Simulation summary

formula	system	theory	remark	activation barrier relative to the adsorbed reactants [eV]	transition-state energy minus the sum of the isolated reactant energies [eV]	E(TS) − E(adsorbed products) [eV]	max(E_later − E_earlier) over all pairs of states on the reaction pathway, desorption included [eV]
α-quartz SiO2(0001) with a surface F density of 9.7 nm⁻²	etch step (*O)SiF3 + HCl(g) → *OH + SiClF3(g) (HCl breaking the last Si-O back bond; once the site has reacted with 1 HF), 1.44 nm² cell	HSE06-D3(BJ)//r2SCAN+rVV10 with a ωB97M-V cluster correction	r2SCAN+rVV10 missed its lab check on barriers; a higher saddle may lie on the way	1.78	1.58	1.59	1.78